1. Ta2NiAl3 (space group R-3m), Si_Al, 1 in 12: HSE06 substitutional energy -0.50 eV